tetragonal Rh3CuIn4 in No. 139 was studied in DFT-r2SCAN, where its mean Bader charge on rhodium atoms equals -0.74 e, its mean Bader charge on copper atoms equals -0.11 e and its mean Bader charge on indium atoms equals 0.58 e.
Within DFT-r2SCAN, orthorhombic Ta2Nb4Si5 in No. 72 is found to have a mean Bader charge on tantalum atoms of 0.76 e, a mean Bader charge on niobium atoms of 0.89 e and a mean Bader charge on silicon atoms of -1.02 e.
TiCr2Mn in F-43m was studied in DFT-r2SCAN, where its mean Bader charge on titanium atoms equals 1.08 e, its mean Bader charge on chromium atoms equals -0.14 e and its mean Bader charge on manganese atoms equals -0.79 e.
BaFe(BO3)2 in P-1 was studied in r²SCAN+U, where its mean Bader charge on barium atoms equals 1.69 e, its mean Bader charge on iron atoms equals 2.06 e, its mean Bader charge on boron atoms equals 2.41 e and its mean Bader charge on oxygen atoms equals -1.43 e.
orthorhombic Ag8GeS6 in No. 31 was studied in DFT-r2SCAN, where its mean Bader charge on silver atoms equals 0.39 e, its mean Bader charge on germanium atoms equals 1.43 e and its mean Bader charge on sulfur atoms equals -0.75 e.
CrB4 in Immm was studied in DFT-r2SCAN, where its mean Bader charge on chromium atoms equals 0.99 e and its mean Bader charge on boron atoms equals -0.25 e.
cubic TiW7 in No. 229 was studied in DFT-r2SCAN, where its mean Bader charge on titanium atoms equals 1.27 e and its mean Bader charge on tungsten atoms equals -0.18 e.
Within r²SCAN+rVV10, BiAsS3 in Pnma is found to have a mean Bader charge on bismuth atoms of 1.41 e, a mean Bader charge on arsenic atoms of 0.92 e and a mean Bader charge on sulfur atoms of -0.77 e.
trigonal CsTlPaCl6 in No. 163 was studied in r²SCAN+rVV10, where its mean Bader charge on cesium atoms equals 0.89 e, its mean Bader charge on thallium atoms equals 0.80 e, its mean Bader charge on protactinium atoms equals 2.49 e and its mean Bader charge on chlorine atoms equals -0.70 e.
Within DFT-r2SCAN, KY(CO3)2 in C2/c is found to have a mean Bader charge on potassium atoms of 0.89 e, a mean Bader charge on yttrium atoms of 2.35 e, a mean Bader charge on carbon atoms of 2.37 e and a mean Bader charge on oxygen atoms of -1.33 e.
Within DFT-r2SCAN, orthorhombic V12AlGe3 in No. 47 is found to have a mean Bader charge on vanadium atoms of 0.38 e, a mean Bader charge on aluminum atoms of -0.34 e and a mean Bader charge on germanium atoms of -1.42 e.
Within r²SCAN+U, fresnoite-type Rb2V3O8 is found to have a mean Bader charge on rubidium atoms of 0.90 e, a mean Bader charge on vanadium atoms of 2.22 e and a mean Bader charge on oxygen atoms of -1.06 e.
Within r²SCAN+rVV10, monoclinic K3La2PrS6 in No. 12 is found to have a mean Bader charge on potassium atoms of 0.81 e, a mean Bader charge on lanthanum atoms of 1.92 e, a mean Bader charge on praseodymium atoms of 1.97 e and a mean Bader charge on sulfur atoms of -1.37 e.
Within DFT-r2SCAN, monoclinic CsPdP4O12 in No. 4 is found to have a mean Bader charge on cesium atoms of 0.94 e, a mean Bader charge on palladium atoms of 1.49 e, a mean Bader charge on phosphorus atoms of 3.86 e and a mean Bader charge on oxygen atoms of -1.49 e.
Within DFT-r2SCAN, orthorhombic Ta2PdPt in No. 65 is found to have a mean Bader charge on tantalum atoms of 1.05 e, a mean Bader charge on palladium atoms of -0.83 e and a mean Bader charge on platinum atoms of -1.28 e.
Within r²SCAN+rVV10, monoclinic La6Bi3Sb2Se in No. 12 is found to have a mean Bader charge on lanthanum atoms of 1.57 e, a mean Bader charge on bismuth atoms of -1.57 e, a mean Bader charge on antimony atoms of -1.65 e and a mean Bader charge on selenium atoms of -1.43 e.
rhombohedral MgMnF6 in No. 148 was studied in r²SCAN+U, where its mean Bader charge on magnesium atoms equals 1.81 e, its mean Bader charge on manganese atoms equals 2.32 e and its mean Bader charge on fluorine atoms equals -0.69 e.
tetragonal Hf2Co2Pd in No. 127 was studied in DFT-r2SCAN, where its mean Bader charge on hafnium atoms equals 1.56 e, its mean Bader charge on cobalt atoms equals -1.05 e and its mean Bader charge on palladium atoms equals -1.01 e.
Within DFT-r2SCAN, tetragonal Mn5Ge3 in No. 140 is found to have a mean Bader charge on manganese atoms of 0.52 e and a mean Bader charge on germanium atoms of -0.87 e.
hexagonal SrCaPt2 in No. 187 was studied in DFT-r2SCAN, where its mean Bader charge on strontium atoms equals 1.34 e, its mean Bader charge on calcium atoms equals 1.39 e and its mean Bader charge on platinum atoms equals -1.37 e.
Within r²SCAN+rVV10, hexagonal RbLaSe2 in No. 194 is found to have a mean Bader charge on rubidium atoms of 0.79 e, a mean Bader charge on lanthanum atoms of 1.86 e and a mean Bader charge on selenium atoms of -1.33 e.
Within DFT-r2SCAN, tetragonal TiFe3Rh4 in No. 123 is found to have a mean Bader charge on titanium atoms of 1.53 e, a mean Bader charge on iron atoms of 0.62 e and a mean Bader charge on rhodium atoms of -0.85 e.
Rb3PbPu3Se8 in R-3m was studied in r²SCAN+rVV10, where its mean Bader charge on rubidium atoms equals 0.80 e, its mean Bader charge on lead atoms equals 0.91 e, its mean Bader charge on plutonium atoms equals 1.81 e and its mean Bader charge on selenium atoms equals -1.10 e.
orthorhombic Y2NiSi3 in No. 69 was studied in DFT-r2SCAN, where its mean Bader charge on yttrium atoms equals 1.70 e, its mean Bader charge on nickel atoms equals -1.05 e and its mean Bader charge on silicon atoms equals -0.78 e.
Within DFT-r2SCAN, tetragonal La2Pt3AgZn4 in No. 115 is found to have a mean Bader charge on lanthanum atoms of 1.65 e, a mean Bader charge on platinum atoms of -1.31 e, a mean Bader charge on silver atoms of -0.29 e and a mean Bader charge on zinc atoms of 0.23 e.
orthorhombic Mo12FeSi3 in No. 47 was studied in DFT-r2SCAN, where its mean Bader charge on molybdenum atoms equals 0.17 e, its mean Bader charge on iron atoms equals -0.13 e and its mean Bader charge on silicon atoms equals -0.64 e.
Within DFT-r2SCAN, rhombohedral K4YAc3O8 in No. 166 is found to have a mean Bader charge on potassium atoms of 0.81 e, a mean Bader charge on yttrium atoms of 2.18 e, a mean Bader charge on actinium atoms of 2.16 e and a mean Bader charge on oxygen atoms of -1.49 e.
trigonal SrAlIrO6 in No. 149 was studied in DFT-r2SCAN, where its mean Bader charge on strontium atoms equals 1.71 e, its mean Bader charge on aluminum atoms equals 2.58 e, its mean Bader charge on iridium atoms equals 2.42 e and its mean Bader charge on oxygen atoms equals -1.12 e.
Within DFT-r2SCAN, orthorhombic Y2NiRhAl in No. 44 is found to have a mean Bader charge on yttrium atoms of 1.57 e, a mean Bader charge on nickel atoms of -1.62 e, a mean Bader charge on rhodium atoms of -2.22 e and a mean Bader charge on aluminum atoms of 0.70 e.
cubic Sc12Fe6Ga in No. 204 was studied in DFT-r2SCAN, where its mean Bader charge on scandium atoms equals 1.19 e, its mean Bader charge on iron atoms equals -1.89 e and its mean Bader charge on gallium atoms equals -2.62 e.
Within DFT-r2SCAN, tetragonal Nb2FePdSn2 in No. 122 is found to have a mean Bader charge on niobium atoms of 1.14 e, a mean Bader charge on iron atoms of -0.85 e, a mean Bader charge on palladium atoms of -1.34 e and a mean Bader charge on tin atoms of -0.05 e.
orthorhombic ZrRh in No. 63 was studied in DFT-r2SCAN, where its mean Bader charge on zirconium atoms equals 1.58 e and its mean Bader charge on rhodium atoms equals -1.58 e.